## Hf₅NbN₆ (C2/m)
r2SCAN results
shear modulus G: 157 GPa
Young's modulus: 399 GPa

## Ca₄Ga₃Ge (Pmm2)
r2SCAN results
shear modulus G: 30 GPa
Young's modulus: 72 GPa